Computed values

ZnAl₄As₄Se (No. 160) by PBEsol -> θD^el 355.8 K
In₄Sn₄BiSb₃ (No. 215) by PET-OMat-S (machine-learned potential) -> θD^el 80.64 K
Y₂Fe₂CSi₂ (No. 12) by r2SCAN -> θD^el 528.0 K
BiAl2BO6 (C2) by SevenNet-0 (machine-learned potential) -> θD^el 393.8 K
Cr₂MnZnF₈ (No. 12) by PBEsol (remark: not the ground state) -> θD^el 361.7 K
RbTlIn2I2Cl2 (P2/m) by r2SCAN -> θD^el 110.5 K
LaAuZn₂Si (No. 44) by PBEsol -> θD^el 291.6 K
CdHg₅Se₆ (No. 157) by r2SCAN -> θD^el 145.7 K
SrMg3ZnO5 (Cm) by rigid-ion Morse (force field) -> θD^el 551.4 K
CrIrNi (P21/m) by PBEsol -> θD^el 454.1 K
Sr4Nb3SbO14 (Cm) by SevenNet-l3i5 (machine-learned potential) -> θD^el 438.7 K
LaRh (No. 11) by PBEsol -> θD^el 178.8 K
Pd6Cu5Ge (Cmmm) by PBEsol -> θD^el 292.5 K
SrZnIn₃ (No. 42) by PBEsol -> θD^el 222.9 K
Pb₄CdSTe₄ (No. 166) by PBEsol -> θD^el 171.8 K
Ag₆Cu (No. 71) by PBEsol -> θD^el 240.3 K
LaZnAsN (No. 160) by PBEsol -> θD^el 238.6 K
Y₃NiZn₂ (No. 10) by r2SCAN -> θD^el 296.9 K
ZnAlGaSe₂S₂ (No. 16) by PBEsol -> θD^el 316.5 K
Ti₂NiPtGe₂ (No. 115) by r2SCAN -> θD^el 400.2 K
ordered Zn₀.₃Cd₀.₁Hg₀.₆S₀.₂Te₀.₈ (No. 8) by Stillinger-Weber (force field) -> θD^el 166.8 K
SrMgZn (No. 187) by r2SCAN -> θD^el 209.6 K
Zr₃Pt₂NiGe₃ (No. 44) by MACE-MPA-0 (machine-learned potential) -> θD^el 322.3 K
MgAs₄ (No. 14) by PET-OMat-S (machine-learned potential) -> θD^el 275.4 K
La2AgCu (P4/mmm) by PBEsol -> θD^el 172.1 K
Mg5CdSSe5 (P31m) by SevenNet-0 (machine-learned potential) -> θD^el 245.9 K
Zn₃NiO₄ (No. 65) by MACE-MPA-0 (machine-learned potential) (remark: not the ground state) -> θD^el 525.9 K
Mg₂Au₃Ag₄ (No. 12) by PBEsol -> θD^el 239.6 K
CuGa₃Ge (No. 152) by PET-OMat-S (machine-learned potential) -> θD^el 219.7 K
MgCu₂SiS₂Se₂ (No. 42) by optPBE-vdW -> θD^el 306.8 K
BaSrSb₂O₇ (No. 38) by MACE-MPA-0 (machine-learned potential) -> θD^el 375.5 K
MgGaAlSeS₂Te (No. 1) by r2SCAN -> θD^el 273.4 K